Calculated properties

When ZnCdC2O6 [R-3, no. 148] is calculated with MACE-MPA-0 (machine-learned potential), the energy of mixing from CdCO3 and ZnCO3 in the R-3c structure is 0.040 meV/atom.